{"compound": "wurtzite ZnO", "space_group": "P63mc", "system": "Sn on Zn's site next to interstitial H", "method": "DFT (r2SCAN)", "metastable transition level above valence band (+2/+1) [eV]": 0.05}
{"compound": "(011̄2) Ba₃Ga₂ZrO₈ surface", "space_group": "P3̄m1", "system": "terminated by O (out of BaO₂), with BaO and Ga beneath, from the bulk band edges", "method": "hybrid DFT (HSE06)", "ionization potential [eV]": 6.2}
{"compound": "beta-Si3N4", "space_group": "P63/m", "system": "B on Si's site next to interstitial O", "method": "PBE0", "remark": "B_Si–O_i(0) can rearrange into a lower defect; B_Si–O_i can rearrange into a lower defect", "transition level above valence band (0/-1) [eV]": 1.65}
{"compound": "Zr₂Al₃", "space_group": "Fdd2", "system": "neutral missing Al atom, site 16b at 0.07 0.12 0.51, Al-rich", "method": "DFT (r2SCAN)", "formation energy [eV]": 2.6}
{"compound": "La₂Ag₂O₂TeSe", "space_group": "P4mm", "system": "Zr on the La site, site 1b at 0.5 0.5 0.6", "method": "r2SCAN with HSE06 band edges", "transition level above valence band (+1/0) [eV]": 1.77, "transition level below conduction band (+1/0) [eV]": 0.28}
{"compound": "Ca₃AlP₃", "space_group": "Pnma", "system": "P self-interstitial", "method": "r2SCAN with HSE06 band edges", "remark": "further charges may be stable", "transition level above valence band (+3/+2) [eV]": 0.25, "transition level below conduction band (+3/+2) [eV]": 1.30, "transition level above valence band (+2/+1) [eV]": 0.35, "transition level below conduction band (+2/+1) [eV]": 1.21, "transition level above valence band (+1/0) [eV]": 0.82, "transition level below conduction band (+1/0) [eV]": 0.74}
{"compound": "SrB₂O₄", "space_group": "Pbcn", "system": "Be on the B site", "method": "r2SCAN with HSE06 band edges", "unpaired electrons (charge +1)": 0.00, "unpaired electrons (charge 0)": 1, "unpaired electrons (charge -1)": 0.00}
{"compound": "TaTe3", "space_group": "Cmcm", "system": "(010) surface, ending in Te over 2 Te", "method": "r2SCAN+rVV10", "outer atoms move out from slab middle (Te) [Å]": -0.02}
{"compound": "TlTaS₃", "space_group": "Pnma", "system": "F on the S site, site 4c at 0.25 0.25 0.79, in the growth that favours it most", "method": "r2SCAN with HSE06 band edges", "formation energy with Fermi level at valence band top (charge +1) [eV]": -0.73, "formation energy with Fermi level at valence band top (charge 0) [eV]": 0.36, "formation energy with Fermi level at valence band top (charge -1) [eV]": 2.08}
{"compound": "CuHg2AlTe4", "space_group": "Pmn21", "system": "(110) surface, ending in Al over Te, from the bulk band edges", "method": "r2SCAN+rVV10", "ionization potential [eV]": 4.9}
{"compound": "calcite-type ScBO3", "space_group": "R-3c", "system": "(01-12) surface, ending in half a plane of BO over O", "method": "DFT (r2SCAN)", "surface energy [J/m2]": 1.1}
{"compound": "Ca2MgAs2", "space_group": "Cmc21", "system": "interstitial Ca, in the growth that favours it most", "method": "r2SCAN+rVV10 with HSE06 band edges", "remark": "further charges may be stable", "formation energy with Fermi level in mid gap [eV]": 0.70}
{"compound": "(112) scheelite-type LiScF₄ surface", "system": "F-terminated, with F and F beneath, from the bulk band edges", "method": "hybrid DFT (HSE06)", "ionization potential [eV]": 10.7}
{"compound": "Zr5CuSn3", "space_group": "P63/mcm", "system": "(0001) surface, ending in half a plane of Zr2Cu over Zr3Sn3", "method": "DFT (r2SCAN)", "work function [eV]": 3.4}
{"compound": "(110) Ba₃VO₅ surface", "space_group": "I4/mcm", "system": "Ba-terminated, with Ba₂O₂ beneath, from the bulk band edges", "method": "hybrid DFT (HSE06)", "ionization potential [eV]": 4.7}
{"compound": "(101) GeV₄Se₈ surface", "space_group": "I4̄m2", "system": "Ge-terminated, with 4 Se beneath", "method": "DFT (r2SCAN)", "work function [eV]": 5.5}
{"compound": "(203̄) RbNaLi₆Si₂O₈ surface", "space_group": "C2/m", "system": "terminated by Li (out of Li₂Si), with Rb₀.₅O₂ (out of RbNaLi₂O₆), O, LiSi (out of Li₂Si), Li (out of Li₂Si), Rb₀.₅NaLi₂O₄ (out of RbNaLi₂O₆), O, LiSi (out of Li₂Si) and Li₂Si beneath", "method": "DFT (r2SCAN)", "surface energy [J/m2]": 0.8}
{"compound": "Ag₂CdZn₃Ga₂S₈", "space_group": "P1", "system": "Li on the Zn site, site 1a at 0.49 0.83 0.76", "method": "r2SCAN with HSE06 band edges", "transition level above valence band (0/-1) [eV]": 0.13, "transition level below conduction band (0/-1) [eV]": 2.53}
{"compound": "Ca₂RuO₄", "space_group": "P2₁/c", "system": "dilute Cu dopant", "method": "DFT (r2SCAN)", "remark": "it replaces Ru; with a chemical potential of -0.4 eV for the replaced atom", "heat of solution from its element [eV]": 0.50}
{"compound": "(0001) wurtzite InN surface", "system": "In-terminated, with N beneath", "method": "DFT (r2SCAN)", "work function [eV]": 3.6}
{"compound": "Sr₃Mg₂Cu₂As₄", "space_group": "P3̄m1", "system": "O on the As site, site 2d at 1/3 2/3 0.61, in the growth that favours it most", "method": "r2SCAN with HSE06 band edges", "formation energy with Fermi level at valence band top (charge +1) [eV]": 1.66}
{"compound": "(112̄0) Hg₂ZnS₃ surface", "space_group": "P3m1", "system": "Hg₂ZnS₃-terminated, with Hg₂ZnS₃ beneath, from the bulk band edges", "method": "hybrid DFT (HSE06)", "ionization potential [eV]": 6.1}
{"compound": "TiNbO4", "space_group": "Cm", "system": "(001) surface, ending in TiO over 2 O and, on the other side, ending in Nb over O", "method": "DFT (r2SCAN)", "mean surface energy [J/m²]": 1.42, "mean tensile surface stress averaged over directions [N/m]": 0.6}
{"compound": "(001) Ti₃O₅ surface", "space_group": "C2/m", "system": "terminated by half a plane of TiO, with O beneath", "method": "DFT (r2SCAN)", "mean surface energy [J/m²]": 1.02, "mean tensile surface stress averaged over directions [N/m]": 1.0}
{"compound": "AgAlGe₂O₆", "space_group": "C2/c", "system": "N on the O site, site 8f at 0.15 0.46 0.47, in equilibrium with the phases into which the crystal would decompose", "method": "r2SCAN with HSE06 band edges", "remark": "further charges may be stable", "formation energy with Fermi level in mid gap [eV]": 4.32}
{"compound": "Sr₂Sn", "space_group": "Pnma", "system": "self-trapped hole (STH)", "method": "DFT (r2SCAN)", "remark": "no self-trapped carrier was found", "trapping energy [eV]": 0.00}
{"compound": "Rh2TiTe3", "space_group": "P21/m", "method": "r2SCAN+rVV10", "states at Fermi level with spin-orbit coupling [per eV per atom]": 0.60}
{"compound": "ScPSe₃S", "space_group": "P1̄", "method": "r2SCAN+rVV10", "volume [Å³/atom]": 24}
{"compound": "monoclinic HfO₂", "space_group": "P2₁/c", "system": "complex of S on the O site and C on the O site", "method": "hybrid DFT (HSE06)", "remark": "C_O–S_O(+4) may not be converged; a level of C_O–S_O may be missing", "net spin moment (charge +4) [μB]": 0}
{"compound": "α-quartz SiO2", "space_group": "P3221", "system": "Zr on Si's site next to a vacancy of Si", "method": "hybrid DFT (HSE06)", "remark": "Zr_Si–v_Si can rearrange into a lower defect", "net spin moment (charge 0) [μB]": 0, "net spin moment (charge -1) [μB]": 1}
{"compound": "(112̄0) CuPt-ordered InAs₀.₅P₀.₅ surface", "space_group": "R3m", "system": "In₂AsP-terminated, with In₂AsP beneath", "method": "r2SCAN+rVV10", "outer atoms move out from slab middle (P) [Å]": 0.13, "outer atoms move out from slab middle (As) [Å]": 0.36}
{"compound": "(114) V₈GaC₄ surface", "space_group": "C2/m", "system": "V₈GaC₄-terminated, with V₈GaC₄ beneath", "method": "DFT (r2SCAN)", "tensile surface stress averaged over directions [N/m]": 0.9}